Simulation summary

compound, space group, case, theory, maximum S²σ/τ at 300 K [×10¹⁰ W/(m K² s)], maximum S²σ/τ at 600 K [×10¹⁰ W/(m K² s)], maximum S²σ/τ at 900 K [×10¹⁰ W/(m K² s)]
ordered Cd₀.₅Zn₀.₅S, P4̄m2, electrons in the conduction band, r2SCAN with spin–orbit coupling, 1.7, 4.6, 8.3
ordered Mg₀.₂₅Zn₀.₇₅Se, P4̄3m, electrons in the conduction band, HSE06 with spin–orbit coupling, 1.6, 4.3, 7.7